DFT results

* Zr2N2Te (space group P63/mmc): HSE06 ΔEf -1.6 eV/atom
* CeNbO4 (space group I41/a): r2SCAN+U ΔEf -3.5 eV/atom
* AgHf3Ti6S18 (space group P-3m1): r2SCAN ΔEf -1.5 eV/atom
* Ti11B10 (space group Cmmm): r2SCAN ΔEf -0.8 eV/atom
* Ca2Ta6C7 (space group P-3m1): r2SCAN ΔEf -0.5 eV/atom
* BaPbSnTeSe2 (space group Pmn21): r2SCAN+rVV10 ΔEf -1.1 eV/atom
* MgNiPt4Zn4 (space group Pm): r2SCAN ΔEf -0.6 eV/atom
* SrY4Si3O13 (space group P63): r2SCAN ΔEf -3.6 eV/atom
* Ca2Pt (space group Fd-3m): r2SCAN+rVV10 ΔEf -0.6 eV/atom
* TaSiSe (space group P4/nmm): r2SCAN+rVV10 ΔEf -0.6 eV/atom
* Co4IrPd4 (space group P63/mmc): r2SCAN ΔEf 0.0 eV/atom
* Mg2Sc2Zr6C3N7 (space group Cmmm): r2SCAN ΔEf -1.6 eV/atom
* ThMo2 (space group Fd-3m): PBEsol ΔEf 0.1 eV/atom
* V6MoS14 (space group P63/m): r2SCAN+D4 ΔEf -1.0 eV/atom
* MnIrPd (space group P4/nmm): r2SCAN ΔEf -0.3 eV/atom
* HfMnSi (space group Pnma): r2SCAN ΔEf -0.7 eV/atom
* NiCd4 (space group Im-3m): r2SCAN ΔEf 0.0 eV/atom
* Ac4SbSi2O8F (space group P21/m): r2SCAN ΔEf -3.4 eV/atom
* olivine-type NaLuSiO4: HSE06 ΔEf -3.1 eV/atom
* Y6VO12 (space group R-3): r2SCAN ΔEf -3.5 eV/atom
* Ti4GaC2 (space group R-3m): r2SCAN ΔEf -0.6 eV/atom
* Nb6C3P2SI (space group R3m): r2SCAN+D3 ΔEf -0.8 eV/atom
* Sc3Ti4ReN8 (space group Cm): r2SCAN ΔEf -1.8 eV/atom
* Lu(NH2)3 (space group R-3c): HSE06 ΔEf -0.6 eV/atom
* PrFeSi (space group P4/nmm), spin-paired calculation: r2SCAN ΔEf -0.4 eV/atom
* GaAl4P5 (space group Cmc21): r2SCAN ΔEf -0.7 eV/atom
* ZrMnSi (space group Pnma): r2SCAN ΔEf -0.8 eV/atom
* stannite Cu2CdGeSe4: HSE06 ΔEf -0.5 eV/atom
* KLa7Pt2Rh2Te6 (space group P-3m1): r2SCAN+D4 ΔEf -1.5 eV/atom
* PdV2F12 (space group P-1): r2SCAN+U+rVV10 ΔEf -2.5 eV/atom
* NiTc2O8 (space group P-3): r2SCANh ΔEf -1.5 eV/atom
* Ba2PdSe3 (space group Immm): HSE06 ΔEf -1.6 eV/atom